DFT results

1. VNO<sub>2</sub>F<sub>6</sub> (Cmmm, #65), at 2 GPa: HSE06+D3(BJ) lowest zone-centre optic mode frequency (negative when imaginary) 17.78 cm^-1
2. SrNi<sub>2</sub>As<sub>2</sub> (I4/mmm, #139): MACE-MPA-0 (machine-learned potential) lowest zone-centre optic mode frequency (negative when imaginary) -30.10 cm^-1
3. Cd<sub>3</sub>SnS<sub>2</sub>Se<sub>2</sub> (Cmmm, #65): PET-MAD-S 1.6 (machine-learned potential) lowest zone-centre optic mode frequency (negative when imaginary) 26.36 cm^-1
4. K<sub>2</sub>NaNbSe<sub>4</sub> (I-42m, #121): DFT (LDA) lowest zone-centre optic mode frequency (negative when imaginary) 65.49 cm^-1